[HSE] EuNi2Ga in P63/mmc: elastic stiffness c13 = 26.99 GPa, elastic stiffness c33 = 84.42 GPa, elastic stiffness c44 = 13.90 GPa, largest atomic spin magnetic moment = 6.936 μB, νH = 0.326, polycrystalline longitudinal sound velocity = 3.679 km s⁻¹
[MACE-MPA-0 (machine-learned potential)] LuNbO4 in P2/c: ΔHf = -3.30 eV atom⁻¹